reaction Ru(C2H5)Cp(CO)2* → RuCp(CO)2* + C2H5* on Ru(10-15) precovered with 1.8 (Cp) per nm², surface cell area 1.69 nm²
functional: harmonic transition-state theory on RPBE//rev-vdW-DF2
remark: the barrier may be far too high, as the path may not begin at the reactant's lowest pose; may be too fast, as any rise to the separated fragments isn't counted
log10 of the forward rate coefficient in s⁻¹ at 200 °C: 0.9
log10 of the forward rate coefficient in s⁻¹ at 300 °C: 3.0
log10 of the forward rate coefficient in s⁻¹ at 400 °C: 4.4
base-10 logarithm of the reaction probability per incident gas molecule at 300 °C, if not blocked by the layer: -11.5

a Ga dangling bond (backed by three N) with added O near the interface of Al2O3 on Al0.25Ga0.75N(0001), 0.8 Å into the Al0.25Ga0.75N from interface 1, the Ga face, (0001), of Al0.25Ga0.75N against Al2O3
functional: HSE06
remark: one site in one model; a lower structure may be missing; the passivant also bonds to other atoms; this method missed its lab check
ε(+1/0) − E_VBM, Al0.25Ga0.75N: 0.88 eV
ε(0/-1) − E_VBM, Al0.25Ga0.75N: 1.02 eV

missing oxygen atom with 2 added hydrogen atoms near the interface of o-HfO2(100) on a-SiO2, 0.7 Å from interface 1, on the orthorhombic HfO2 side
functional: HSE06
remark: one site in one model; the passivant doesn't stay bonded at the defect; its depth differs with its charge; this method missed its lab check
A_iso(177Hf) of the atom with the highest spin population, q = +3: 280.5 MHz

SiH3N(CH3)2 + CF3 → SiH3N(CH2)(CH3) + CHF3 (abstraction, gas phase)
functional: PBE0-D3(BJ)//ωB97X-D3(BJ)
remark: the same calculation in ωB97M-V missed its lab check on activation energies
enthalpic barrier at 298 K from infinitely separated reactants along the doublet reaction path: 2.8 kJ mol⁻¹

entrance-channel complex of the gas-phase NbCl5 + PH3 → Nb(PH2)Cl4 + HCl protolysis, singlet state
functional: ωB97X-D3(BJ)
interatomic distance R(Nb-Cl) for the bond cleaved during the reaction: 2.32 angstrom
bond order (Mayer) of the Nb–Cl bond broken on going from reactants to products: 1.10
interatomic distance R(H-P) for the bond cleaved during the reaction: 1.41 angstrom
bond order (Mayer) of the H–P bond broken on going from reactants to products: 0.95
Nb-P bond distance (bond that forms during the reaction): 2.65 angstrom
MBO(Nb–P) for the bond formed during the reaction: 0.61

Sn on Ga's site with added H near the interface of amorphous Al2O3 on β-Ga2O3(-201), 0.5 Å on the β-Ga2O3 side of interface 1
functional: HSE06
remark: one site in one model; a metastable level; includes a wider rearrangement of the stack; this method missed its lab check
ε(+1/0) above the β-Ga2O3 valence band maximum: 2.38 eV

gaseous BCl2(NC4H8)⁺, doublet, cation of: dichloro(pyrrolidino)borane
functional: ωB97X-D3(BJ)
Hirshfeld atomic charge of B: 0.23 e
Hirshfeld charge q(Cl) per atom: 0.05 e
Hirshfeld charge on the pyrrolidino ligand: 0.67 e
Hirshfeld spin population on the B atom: 0.04
per-atom Cl Hirshfeld spin population: 0.03
Hirshfeld spin population on the pyrrolidino ligand: 0.90

B20 CoSi(001) / NaCl-type TaN(111) (7 atomic planes, Ta termination) / B20 CoSi(001) interface stack, lowest layer named first, shared in-plane supercell holding 5:12:5 surface cells, peak strain 2.7%, angle between close-packed rows across the lower interface 7°, across the upper 7°
functional: PBEsol
remark: the same calculation in r2SCAN missed its lab check; an idealized interface
work of adhesion at the bottom CoSi/TaN interface: 4.61 J/m²

a-HfO2 on a-InGaZnO4, Hf atom (bonded to 8 O at 1.99 to 2.49 Å; 2.0 Å from the defect's centre; 5.3 Å into the amorphous HfO2 from the interface) at an O vacancy (charge +2; 3.7 Å into the amorphous HfO2 from the interface) in a stack
functional: r2SCAN ΔSCF on HSE06 geometries
remark: atoms' shifts narrowly missed their lab check; one small model of the interface; includes a wider rearrangement of the stack; the frozen core made Hf's shifts 21% too large in test molecules
Hf 4f binding energy shift relative to the average inside the defect-free amorphous HfO2: 0.46 eV

antiferrodistortive SrTiO3, hydrogen interstitial defect next to an aluminum substitutional on titanium, charge +1, spin 1/2, about C1 symmetry, nucleus: O with 1 H at 1.82 Å, 1 Al at 1.89 Å, 1 Ti at 2.22 Å and 3 Sr at 2.71 to 2.86 Å, 2.37 Å from the atom with the most spin
functional: HSE06
remark: some of the distortion may be the host's own
p-orbital spin population in the atom's PAW sphere: 0.354 electrons

gas-phase acac/silyl exchange Ir(acac)(cod) + SiHCl3 → Ir(SiCl3)(cod) + Hacac, Hacac: acetylacetone (enol), acac: acetylacetonate, cod: 1,5-cyclooctadiene
functional: r2SCAN-D4//ωB97X-D3(BJ)
remark: not checked against measurements; an atom bridges the metal and another atom in the product
298 K reaction enthalpy: 93.3 kJ mol⁻¹

In-Zn-O in the amorphous phase (In:Zn at. ratio 2:1), In atom (bonded to 5 O; to 4 O without the defect; 2.71 Å from the defect) at interstitial H (charge -1; as a hydroxyl; nearest metals In at 2.4 Å, In at 2.5 Å, Zn at 2.6 Å, In at 2.7 Å and In at 2.8 Å)
functional: HSE06 on r2SCAN geometries
remark: such values missed their lab check, which had only other elements; a learned potential made the glass; it may ionize in a larger cell; metals trap two of the electrons, and in HSE06 such forms are almost never as stable as charge +1; includes a lasting rearrangement of the glass
indium-115 quadrupolar coupling C_Q: 206 MHz